NbPS (space group Immm), (001) surface, 18.0 Å film by r²SCAN → mean density of states in a window of roughly ±0.2 eV centred on EF 0.398 states/eV per atom